formula, space group, theory, result
AlAg3, No. 129, DFT-r2SCAN, minimum swap energy ΔE_swap over pairs of unlike atoms -0.38 eV
TaP (tantalum phosphide), No. 109, DFT-r2SCAN, cell volume per atom 15.7 Å^3/atom
NbTe2 (niobium ditelluride), No. 194, r²SCAN+D4, shear modulus μ 20 GPa; modulus of elasticity 48 GPa
La3WSi6O18, P3, DFT-r2SCAN, enthalpy of formation -3.06 eV atom⁻¹